Within r²SCAN with HSE06 band edges, antisite Dy on the Nb sublattice (Dy_Nb) in tetragonal NbDyO₄ (at the allowed chemical potentials that minimize its formation energy) is found to have a defect formation energy of the -1 charge state for EF at the valence band edge of 4.43 eV and a defect formation energy of the -2 charge state for EF at the valence band edge of 5.68 eV.
YAuSnTe3 [Cmcm] was studied in r²SCAN+rVV10, where its electric field gradient Vzz at Au equals 4.80 ×10²¹ V/m², its electric field gradient asymmetry η at the gold nucleus equals 0.43, its modulus of the gold nuclear quadrupole coupling e²Qq/h equals 63.5 MHz and its highest nuclear quadrupole resonance frequency of gold equals 32.7 MHz.